{"formula": "Cu2InO4", "sg": "I41/a", "case": "neutral In vacancy, 28-atom cell", "xc": "DFT-HSE06", "net magnetic moment of the simulation cell (spin only) [Bohr magnetons]": 1, "maximum local spin moment [Bohr magnetons]": 0.355}
{"formula": "Sc2MnAgC", "sg": "P4/mmm", "case": "neutral vacant manganese site (Va_Mn), supercell size: 30 atoms, reference: pure elements", "xc": "DFT-PBEsol", "remark": "not the ground state; doubtful: the cells may be in different spin or electronic states, so their differences needn't come from the stated change", "E_form [eV]": 2.4}